DFT results

According to r2SCAN+U, KSr2Ni2O6 (space group C2/c) has a density of 5.05 g/cm3 and an energy above the convex hull of competing phases of 47 meV/atom.
At the r2SCAN+rVV10 level, HgWI6 (space group P-1) (no spin) shows a density of 6.01 g/cm3 and a cohesive energy per atom of 2.41 eV atom⁻¹.
According to r2SCAN, orthorhombic Ag₄HfBa (space group Pmma) has a density of 8.41 g/cm3, an energy above the convex hull of competing phases of 26 meV/atom, a cohesive energy per atom of 3.48 eV atom⁻¹ and a total DOS at the Fermi energy of 0.40 per eV per atom.
According to r2SCAN, monoclinic IrYLaO₅ (space group C2/m) has a density of 7.05 g/cm3, an energy above the convex hull of competing phases of 76 meV/atom and a cohesive energy per atom of 6.35 eV atom⁻¹.
At the r2SCAN level, triclinic Cu₅Si₂S (space group P1̄) shows a density of 6.02 g/cm3, an energy above the convex hull of competing phases of 54 meV/atom, a cohesive energy per atom of 4.12 eV atom⁻¹ and a total DOS at the Fermi energy of 0.22 per eV per atom.
At the r2SCAN+rVV10 level, hexagonal Mg₅SiP₂ (space group P6₃/mmc) shows a density of 2.08 g/cm3, an energy above the convex hull of competing phases of 228 meV/atom and a cohesive energy per atom of 2.98 eV atom⁻¹.
According to r2SCAN, tetragonal Ni₄SrSi (space group P4₂/mnm) has a density of 6.33 g/cm3, an energy above the convex hull of competing phases of 95 meV/atom, a cohesive energy per atom of 4.42 eV atom⁻¹ and a total DOS at the Fermi energy of 0.58 per eV per atom.
Measurements on V2Cu2O7 (Fdd2) find a density of 3.969 g/cm³ (α, single crystal, measured density). According to r2SCAN+U, orthorhombic V₂Cu₂O₇ (space group Fdd2) has a density of 4.03 g/cm3 and an energy above the convex hull of competing phases of 7 meV/atom.
According to r2SCAN+U, CoThCl6 (space group P21/c) has a density of 3.81 g/cm3 and an energy above the convex hull of competing phases of 11 meV/atom.
According to r2SCAN+rVV10, monoclinic Bi₂Ge₂S₅ (space group P2₁/m) has a density of 5.66 g/cm3, an energy above the convex hull of competing phases of 60 meV/atom and a cohesive energy per atom of 3.50 eV atom⁻¹.
According to r2SCAN+rVV10, tetragonal Bi₂SnBe (space group I4/mmm) has a density of 8.69 g/cm3, an energy above the convex hull of competing phases of 381 meV/atom, a cohesive energy per atom of 2.73 eV atom⁻¹ and a total DOS at the Fermi energy of 0.47 per eV per atom.
According to r2SCAN, Co3ZnC (space group Pm-3m) has a density of 8.20 g/cm3, an energy above the convex hull of competing phases of 122 meV/atom, a cohesive energy per atom of 4.55 eV atom⁻¹ and a total DOS at the Fermi energy of 0.38 per eV per atom.